Computed values

alpha-cristobalite germanium(IV) oxide in P4$_{1}$2$_{1}$2, (100) surface plane, 7.4 Å film by GGA-PBEsol -> electron affinity (EA) 4.90 eV
Al$_{5}$PAs$_{4}$ in I$\bar{4}$m2, (100) surface plane, 6.0 Å film by GGA-PBEsol -> electron affinity (EA) 5.18 eV
AlScN$_{2}$ in R$\bar{3}$m, (11$\bar{2}$0) surface plane, 6.1 Å film by GGA-PBEsol -> electron affinity (EA) 2.66 eV
zinc-blende cadmium(II) selenide in F$\bar{4}$3m, (110) surface plane, 6.5 Å film by LDA -> electron affinity (EA) 4.48 eV [measured: CdSe (P63mc): electron affinity 4.95 eV (approximate value)]
BiBaO$_{2}$Cl in Cmcm, (100) surface plane, 8.7 Å film by PBEsol+D3(BJ) -> electron affinity (EA) 2.94 eV
GeSi$_{3}$ in P3m1, (11$\bar{2}$0) surface plane, 5.8 Å film, hydrogen-capped by GGA-PBEsol -> electron affinity (EA) 3.06 eV
In$_{3}$P$_{2}$Sb in Imm2, (010) surface plane, 12.9 Å film by AM05 -> electron affinity (EA) 3.85 eV
Al$_{2}$Ga$_{2}$SiO$_{8}$ in C2/m, (001) surface plane, 22.4 Å film by r2SCAN+D4 -> electron affinity (EA) 4.38 eV
ScSbSe$_{2}$Te in R3m, nanosheet, 1 layer by LDA (remark: doubtful) -> electron affinity (EA) 4.15 eV
Sn$_{3}$SSe$_{5}$ in R3, nanosheet, 1 layer by PBE+rVV10L (remark: doubtful) -> electron affinity (EA) 5.26 eV
AlGaAsSb in P3m1, (11$\bar{2}$0) surface plane, 4.2 Å film by GGA-PBEsol -> electron affinity (EA) 3.81 eV
Zn$_{2}$Hg$_{3}$SeTe$_{4}$ in Cm, (010) surface plane, 9.0 Å film by r²SCAN -> electron affinity (EA) 4.20 eV